{"compound": "MgHf2RuRh2", "space_group": "P4/mmm", "method": "GGA-PBEsol", "ρ(300 K) for 8 nm × 8 nm wire [μΩ·cm]": 58.1}
{"compound": "K2BaSnTe4", "space_group": "I-42m", "method": "DD-r2SCANH with spin-orbit coupling", "calculated VBM–CBM gap [eV]": 2.0}